[HSE06 hybrid DFT] hafnium(IV) oxide (Pca2₁), (F_{O} + La_{Hf}) complex, charge +1, spin 1/2, on the O site with 3 Hf at a mean 2.10 Å, about C1 symmetry, nucleus: Hf with 7 O at 2.03 to 2.26 Å, 4.01 Å from the atom with the most spin (remark: a lower, rearranged state exists; the electron may be partly the host's own): net spin on the atom (in its Voronoi cell) = 0.007 electrons, net p spin on the atom (in its PAW sphere) = 0.003 electrons, net d spin on the atom (in its PAW sphere) = 0.003 electrons